GGA-PBEsol gives Pt5Rh3 in #139 (biaxially strained by +0.5% in the (001) plane) an a-axis length of 5.499 angstrom, a cell length c of 7.679 angstrom, a ρ of 18.36 g/cc, a mean nearest-neighbor separation of 2.732 angstrom, a minimum first-shell distance around Pt of 2.732 angstrom and a largest Pt–ligand distance in the first coordination shell of 2.750 angstrom.
HSE06@PBE gives a 2D sheet of BiSbSeTe2 (in-plane strain: +1.5%, biaxial) a calculated band gap E_g of 1.14 eV.
GGA-PBE predicts that rocksalt strontium telluride in #225 (uniaxial strain ε = -2.4% along [001]) (remark: without LO-TO splitting) has a highest phonon wavenumber at q = 0 (without LO–TO splitting) of 133 1/cm.
PET-OMat-S+D3(BJ) (machine-learned potential) predicts that In3GaS4 in P3m1 has a wavenumber of the lowest-lying optical phonon at the Brillouin zone centre (negative if imaginary) of 22.27 1/cm.